Calculated properties

With GGA-PBEsol, we obtain for K3RbCu2Au2Cl4Br8 [P-4m2] a heat of formation of -1.0 eV per atom. Calculations on a thin (110)-oriented layer of RhPt2Al3 (approximately 8 Å thick, with Ti on the outermost Al sites) with r²SCAN yield a DOS within ~0.2 eV of EF of 0.464 states/eV per atom. With HSE, we obtain for Ir6NiGa5(001) [Immm] (film thickness 12.7 Å) a total magnetic moment per atom of 0.2 μ_B/atom. Calculations on a Ge_Si center in Co2PdSi2 [P4/mbm] (1 out of 12) with r²SCAN yield an energy of substitution of 0.9 eV. Calculations on the (10-10) surface of Ni2CuIn2 [P-3m1] (10.7 Å film) with r²SCAN yield a surface energy σ of 1.6 J/m². With HSE, we obtain for Fr3OI [P6_3/mmc] (remark: doubtful: it includes the strain energy of another functional's geometry) a heat of formation of -1.2 eV per atom. Calculations on Cs2Rb2OAt2 [I4/mmm] with GGA-PBEsol (remark: doubtful) yield a direction-averaged hole mass mh (harmonic mean) of 1.435 m_e. With MS-B86bl, we obtain for Ti2CrCN2 [Immm] a DOS within ~0.2 eV of EF of 0.216 states/eV per atom, a spin polarization around the Fermi energy of -37.65 % and a largest atomic spin magnetic moment of 2.409 μB. Calculations on a thin (100)-oriented layer of Ba2PtPd (~11 Å thick, indexed on the ordered crystal's axes, outermost Pd replaced by Rh) with r²SCAN yield a DOS within ~0.2 eV of EF of 0.518 states/eV per atom. With TM, we obtain for the (001) surface of Hf3N4 [C2/m] (16.2 Å film) (remark: doubtful: it includes the strain energy of another functional's geometry) a surface energy σ of 1.5 J/m². With TASK, we obtain for PbB2Se4(100) [I422] (film thickness 3.7 Å) an electron affinity χ of 3.8 eV. Calculations on Ba2CuAgNi2F12 [C2] with GGA-PBEsol (remark: doubtful) yield a largest atomic spin magnetic moment of 1.631 μB. With r²SCAN, we obtain for KNaPuCl6 [Cm] (remark: doubtful: the cell isn't fully relaxed) a direction-averaged hole mass mh (harmonic mean) of 4.428 m_e, a largest atomic spin magnetic moment of 4.111 μB and an excess enthalpy over a mechanical mixture of C2/m K2PuCl6 and C2/m Na2PuCl6 of -17.45 meV/atom. With HSE, we obtain for PtAg [P-3m1] (remark: doubtful: it includes the strain energy of another functional's geometry) a heat of formation of 0.0 eV per atom. Calculations on CuAg2InTiSe4 [P-42m] with WC yield a direction-averaged hole mass mh (harmonic mean) of 1.280 m_e. Calculations on Rh substituting for Cu (site 2 of 2) in Cu2ZnGeTe4 [I-4] (1 in 8) with HSE yield a computed HOMO-LUMO energy gap ΔEHL of 0.000 eV. With r²SCAN, we obtain for Co substituting for Ni (site 2 of 2) in TiNi4Al5 [P4/mmm] (1 in 16) an energy of substitution of 0.4 eV. Calculations on Ir3Zn(100) [I4/mmm] (film thickness 9.6 Å) with r2SCAN+D3(BJ) yield a work function φ of 5.4 eV. With PET-OMat-S (machine-learned potential), we obtain for CaScZnGa(110) [F-43m] (film thickness 12.2 Å) a surface energy σ of 0.7 J/m². Calculations on La3GaO [P4/mmm] with GGA-PBEsol yield a volume of 23 A^3/atom. With GGA-PBEsol, we obtain for HfCuGeSi [P4/nmm] a volume of 15 A^3/atom. Calculations on a Ga_Zn center in Zr3Pd3Zn2Al [Cm] (1 out of 12) with r²SCAN yield a unit-cell parameter a of 7.123 Å, a lattice parameter b of 12.55 Å, a cell length c of 3.503 Å, an average distance from the dopant site to its 4 nearest neighbors of 2.625 Å and a change in average atomic volume of 0.079 %. Calculations on a thin (0001)-oriented layer of Ba2NiF6 (~9 Å thick, indexed on the ordered crystal's axes, outermost Ba replaced by Pb) with PBEsol+DMFT yield a largest long-lived d-shell local moment in the paramagnetic state of 1.922 μB and a maximum short-time (τ = 0) d-shell moment of 1.942 μB. With r²SCAN, we obtain for BiAs3(0001) [R-3m] (film thickness 11.0 Å) (remark: doubtful) a work function φ of 4.3 eV. Calculations on a thin (100)-oriented layer of Ca2Au2Zn (~11 Å thick, indexed on the ordered crystal's axes, outermost Ca replaced by Sr) with r²SCAN yield a work function φ of 2.5 eV. Calculations on FeCo2Pd2Pt [Cm] with EAM (force field) yield a Debye temperature from elastic constants of 315.6 K. With r²SCAN, we obtain for BaAg2Sb2 [P4/nmm] a DOS within ~0.2 eV of EF of 0.323 states/eV per atom. With GGA-PBEsol, we obtain for a Cu_Au center in CoAuSn2 [P-3m1] (16.7% Cu doping) a DOS within ~0.4 eV of EF of 0.592 states/eV per atom. With PBEsol+U, we obtain for TiMnO4(001) [P2/c] (film thickness 9.7 Å) (remark: not the ground state) a total magnetic moment per atom of 0.5 μ_B/atom. Calculations on a neutral V_As center (next to 4 Al) in Ga3Al5P4As4 [R3m] (48-atom supercell, elemental reference states) with r2SCAN+D3(BJ)-ATM (remark: doubtful: it includes the strain energy of another functional's geometry) yield an E_f of 4.5 eV. Calculations on Bi2Te3 [Pnma] with DFT-LDA yield a direction-averaged hole mass mh (harmonic mean) of 0.196 m_e. As measured, Bi2Te3 (R-3m) has a hole mass of 0.21 m_e (300 K). With DD-r2SCANH, we obtain for a Bi_Sn center in HfSnPt2S8 [Cm] (1 out of 4) (remark: doubtful) a computed largest eigenvalue gap in the neighborhood of the Fermi level of 0.756 eV and a computed HOMO-LUMO energy gap ΔEHL of 0.756 eV.